Calculated properties

crystal  space group  system  theory  remark  result
WTi2VO8  C222, No. 21  +3.6% uniaxial strain along [010], other dimensions held  PBE  -  electronic DOS in a window of about ±0.4 eV centered on the Fermi energy 0.514 states/eV per atom; spin polarization P close to the Fermi level 58.54 %; highest spin moment of any atom 1.808 Bohr magnetons
Ru5GeSi2  P2/m, No. 10  -2% biaxial strain in the (100) plane  PBE  doubtful: the average over energy may be far from the value at the Fermi level itself, and can even change the other way  electronic DOS in a window of about ±0.4 eV centered on the Fermi energy 0.745 states/eV per atom